compound; space group; functional; elastic constant C44 [GPa]; Poisson's ratio (Hill average); longitudinal speed of sound in a polycrystal [km/s]; transverse speed of sound in a polycrystal [km/s]; elastic Debye temperature [K]
NbTaSiC3; P3m1, no. 156; PET-OMat-S (machine-learned potential); 30.07; 0.357; 6.095; 2.872; 408.4